Computed values

| formula | symmetry | theory | n(0) | ε_inf | optical constant n at 589 nm | Δn(λ → ∞) | birefringence (λ = 589 nm) | lowest photon energy with direct absorption coefficient α_dir ≥ 1 μm⁻¹ [eV] |
|---|---|---|---|---|---|---|---|---|
| C11H8Br2N4 | Cc, #9 | r2SCAN+rVV10 shifted to the HSE06 gap | 1.96 | 3.85 | 2.12 | 0.463 | 0.641 | 2.72 |